Computed values

Si: silicon with 1 B and 2 O added, and 2 Si removed, in charge state −1, structure efa227 / PBEsol / energy from the start 0.38 eV